Calculated properties

crystal, symmetry, case, functional, remark, highest Γ-point phonon frequency [cm⁻¹]
BaSb2O6, P4/mmm, +2% equibiaxial strain in (001), HSE, without LO-TO splitting, 936
NbIrSi, F-43m, -, PET-MAD-S 1.6 (machine-learned potential), without LO-TO splitting, 298
MgInGaTe2S2, P1, -, r²SCAN, without LO-TO splitting, 338
Ga3AlAs3N, Pmm2, cell parameters taken from Ga3AlP3N, HSE, without LO-TO splitting, 575
CsNa2CuO2, I4/mmm, -, GGA-PBEsol, without LO-TO splitting, 603
Co2N, Pnnm, +1.8% shear strain between [010] and [100], GGA-PBEsol, without LO-TO splitting, 660
Al2SiTe, I-42d, shear strain of +2.25% between the [001] and [100] directions, PET-OMat-S (machine-learned potential), without LO-TO splitting, 457
LaGaSe2, P21, +1% biaxial strain in the (001) plane, MACE-MPA-0 (machine-learned potential), without LO-TO splitting, 185